When the transition-state structure for H diffusing into the Ru(10-11) slab (1.5 × 10¹⁴ H atoms/cm², between the preferred adsorption site and the preferred site up to 2.15 Å below the surface) is calculated with rev-vdW-DF2, the vibrational wavenumber of H in the frozen host (lower of two modes normal to the path) is 1503 cm^-1 and the higher of the two H vibrational frequencies perpendicular to the path (host atoms fixed) is 1786 cm^-1.

When the decomposition of adsorbed Al(CH<sub>3</sub>)<sub>3</sub> to adsorbed Al(CH<sub>3</sub>)<sub>2</sub> and CH<sub>3</sub> over the rhodium (211) surface with 7.5 preadsorbed CH<sub>3</sub> per square nanometer (surface cell area 1.07 nm²) is calculated with RPBE//rev-vdW-DF2 (remark: an adsorbed state may be short-lived; it may split as it lands; the layer rearranges into a higher form than its reference, and a lower one may exist; the reactant is unbound in this method, so this means little), the activation barrier relative to the adsorbed reactant is 2.65 eV.

When a complex of a H interstitial and a Si atom occupying an Al lattice site in rhombohedral LaAlO<sub>3</sub> in R-3c (charge 0, C1 symmetry, local vibrational mode: the 2nd highest of 3) is calculated with PBEsol at r2SCAN's lattice (remark: may depend on the cell's size and k-points), the ω<sub>harm</sub> is 1279 cm^-1.

When the gas-phase ion-pair formation e⁻ + BH(iPr)2 → B(iPr)2⁺ + H⁻ + e⁻ is calculated with r2SCAN-D4//ωB97X-D3(BJ) (remark: not checked against measurements), the thermodynamic threshold (T = 0 K) is 9.31 eV.

We ran harmonic transition-state theory on r2SCAN+rVV10//rev-vdW-DF2 on the reaction Ir(EtCp)* → Ir* + (EtCp)* on Ir(100) (remark: the same calculation in rev-vdW-DF2 missed its lab check on barriers; DFT didn't follow the whole path) and found that its 200 °C forward rate constant, log10(k/s⁻¹) is -4.1, its 300 °C forward rate constant, log10(k/s⁻¹) is -1.2, its 400 °C forward rate constant, log10(k/s⁻¹) is 1.0 and its 300 °C reverse rate constant per site at unit coverages, log10(k/s⁻¹) is -1.2.

We ran r2SCAN + T-matrix and Boltzmann transport on a Re atom occupying a C lattice site in zinc-blende SiC (q = +1, spin moment 2 μB, Re relaxed off-site, without phonon-carrier scattering) (remark: this method missed its lab check on dopants that give free carriers; the defect's scattering is probably a little low; leaves out scattering by the defect's spin or reorientation) and found that its lattice contribution to the thermal conductivity at 300 K with 1 × 10¹⁷ defects per cm³ is 498 W m⁻¹ K⁻¹, its lattice component of the thermal conductivity at 300 K with 1 × 10¹⁸ defects per cm³ is 462 W m⁻¹ K⁻¹, its phonon contribution to the thermal conductivity at 300 K with 1 × 10¹⁹ defects per cm³ is 335 W m⁻¹ K⁻¹ and its lattice heat conductivity for 1 × 10²⁰ defects per cubic centimetre at 300 K is 135 W m⁻¹ K⁻¹.

When a complex of a P atom occupying a N lattice site and a Ca atom occupying a Ga lattice site in wurtzite GaN (charge 0, spin 1/2, about C3v symmetry, nucleus: N with 3 Ga at 1.88 to 1.91 Å and 1 Ca at 2.18 Å, 3.56 Å from the atom with the most spin, mean of 3 alike) is calculated with DD-PBE0 on HSE06 geometries, the ¹⁴N Fermi contact hyperfine constant is 0.91 MHz, the nitrogen-14 anisotropic hyperfine parameter (A∥ − a)/2 is 1.00 MHz, the quadrupolar coupling constant C<sub>Q</sub> for nitrogen-14 is -2.93 MHz and the Voronoi spin population of the atom is 0.017 electrons.

When Ni(CH<sub>2</sub>CHCH<sub>2</sub>)<sub>2</sub>* → Ni(CH<sub>2</sub>CHCH<sub>2</sub>)(CH<sub>2</sub>CHCH)* + H* on the Al-terminated Ni<sub>2</sub>Al<sub>3</sub>(10-11) surface is calculated with harmonic transition-state theory on r2SCAN+rVV10//rev-vdW-DF2 (remark: the same calculation in rev-vdW-DF2 missed its lab check on barriers), the 200 °C forward rate constant, log10(k/s⁻¹) is 5.7, the 300 °C forward rate constant, log10(k/s⁻¹) is 6.9, the 400 °C forward rate constant, log10(k/s⁻¹) is 7.8, the 300 °C reverse rate constant per site at unit coverages, log10(k/s⁻¹) is 0.0 and the log10 γ at 300 °C, γ = reaction probability per gas-surface collision is 0.0.

We ran DFT-HSE06 on polar Pca2₁ ZrO<sub>2</sub> with cation-site fractions of 6.25% Mg and 6.25% Mo (σ = 0, single SQS configuration, Zr<sub>28</sub>Mg<sub>2</sub>Mo<sub>2</sub>O<sub>64</sub>) (remark: not checked against measurements) and found that its B<sub>H</sub> is 151 GPa and its G<sub>VRH</sub> is 85 GPa.

We ran r2SCAN with semicore states on an O atom (bonded to 4 Zn at 1.94 to 2.05 Å) in amorphous In-Ga-Zn oxide (In:Ga:Zn = 1:3:6) (defect-free, quenched sample 7) (remark: such values missed their lab check; a learned potential made the glass) and found that its C_Q(¹⁷O) is -1.78 MHz.

When thermal Ti(C<sub>6</sub>H<sub>6</sub>)<sub>2</sub>/SiH<sub>3</sub>N(CH<sub>3</sub>)<sub>2</sub> ALD of TiSi<sub>2</sub> on C54-TiSi<sub>2</sub>(131) with Si/Ti termination (a < b < c setting) (doses: 10 Pa for 2 s then 100 Pa for 10 s, with 5 s purges) is calculated with a mean-field microkinetic model on rev-vdW-DF2 (worse than guessing on published processes) (remark: this model missed its lab check; the model has no sink for the precursor's carbon, so any that stays limits growth; saturation is unsure, as dense layers rebuild the surface; no growth of TiSi2, with solid SiC favoured; that may be false, as this functional puts deposition too far uphill), the net Si atom uptake per ALD cycle at 400 °C is 0.00 atoms/nm² and the net Ti atom uptake per ALD cycle at 400 °C is 0.00 atoms/nm².

We ran HSE06 on r2SCAN geometries on anatase TiO2 (I41/amd) with Hf on 6.25% of the Ti sites (1.8×10²¹ cm⁻³) (periodic array of neutral dopants, at the undoped r2SCAN lattice, no spin-orbit coupling) (remark: this method missed its lab check) and found that its computed bandgap shift upon doping, measured between the host-like band edges is 0.060 eV.